First-principles data

MnGaGe (P4/nmm), -2.4% biaxial strain in the (100) plane by PBEsol+DMFT -> maximum long-time d-shell magnetic moment in the paramagnetic phase 2.179 μ_B, largest equal-time local magnetic moment of any d shell 2.750 μ_B
Mg2GeO4 (Imma, orthorhombic), under 16 GPa by GGA-PBEsol -> frequency of the lowest Γ-point optical mode (negative values denote imaginary frequencies) 157.3 1/cm, ε_∞ (isotropic average) 3.373, polarization-averaged long-wavelength refractive index 1.837 [observed: Mg2GeO4 (spinel, Fd-3m) at ambient pressure: refractive index 1.768 (at 589 nm)]
ScRhZn4 (F-43m, cubic), +2.4% [001] uniaxial strain by BLYP -> atomic volume 15.4 A^3/atom
SrCaBr2 (R-3m), +1.5% uniaxial strain along [1-100] by PET-OMat-S (machine-learned potential) -> elastic strain energy 0.469 meV per atom, σ_uniaxial (tensile > 0) 0.239 GPa
NbIr3 (Pm-3m, cubic), +1% [111] uniaxial strain by SCAN -> electronic density of states near the Fermi level (within about 0.2 eV) 0.335 states/eV per atom, avg. Fermi velocity v_F 6.542 10⁵ m/s, elastic strain energy 2.961 meV per atom, σ_uniaxial (tensile > 0) 6.679 GPa
In4SiGeS2Te4 (Amm2, orthorhombic) by PET-OMAD-S (machine-learned potential) -> atomic volume 25.3 A^3/atom
NiAl4 (R-3m, rhombohedral) by HISS -> atomic volume 14.5 A^3/atom
SO2Cl2 (Fdd2, orthorhombic), under 6 GPa by HSE06+D3 (remark: without LO-TO splitting) -> highest optical phonon frequency at Γ 1431 1/cm